Computed values

When ordered BaZr0.5Ti0.5O3 [P4/mmm] is calculated with DFT-r2SCAN (remark: doubtful), the hole effective mass (harmonic mean over directions) is 1.304 m₀.
When ordered Hf0.25Ti0.75O2 [Cm] ((001) plane strained biaxially by +3.6%, remaining dimensions unchanged) is calculated with GFN1-xTB (tight binding) (remark: doubtful), the hole effective mass (harmonic mean over directions) is 4.013 m₀, the elastic strain energy is 23.95 meV/atom and the ⟨σ_∥⟩ (tension positive) is 8.575 GPa.
We ran DFT-PBE on SrAl2ZrO6 [I-42m] and found that its hole effective mass (harmonic mean over directions) is 1.016 m₀.
When In4Ga2P3As3 [Cm] (-1.5% biaxial strain in the (001) plane, other dimensions held) is calculated with optB86b-vdW, the hole effective mass (harmonic mean over directions) is 0.082 m₀.
When O5SnW [I4mm] is calculated with r2SCAN+rVV10 (remark: doubtful), the hole effective mass (harmonic mean over directions) is 1.493 m₀.
We ran DFT-PBE on Ag2BaGeS4 [I-42m] ((001) plane strained biaxially by +3%, remaining dimensions unchanged) and found that its hole effective mass (harmonic mean over directions) is 0.568 m₀, its elastic strain energy is 15.64 meV/atom and its ⟨σ_∥⟩ (tension positive) is 3.107 GPa.
When alpha-AlF3 [R-3c] (at 6 GPa) is calculated with WC (remark: doubtful), the hole effective mass (harmonic mean over directions) is 5.091 m₀.
We ran PBEsol+D3(BJ) on CdZnTe2 [P-4m2] and found that its hole effective mass (harmonic mean over directions) is 0.186 m₀.
We ran DFT-PBEsol on cadmium sulfide (CdS) [P6_3mc] and found that its hole effective mass (harmonic mean over directions) is 0.287 m₀. When CdS (wurtzite, P63mc) is measured, the hole mass is 0.8 m_e.
When Ca2Cl2O2Zn [I4/mmm] is calculated with DFT-PBE, the hole effective mass (harmonic mean over directions) is 0.720 m₀.
When C2SiTi [P-4m2] is calculated with DFT (LDA), the hole effective mass (harmonic mean over directions) is 1.151 m₀.
When B2N3Sb [C2/m] is calculated with DFT-PBEsol (remark: doubtful), the hole effective mass (harmonic mean over directions) is 0.815 m₀.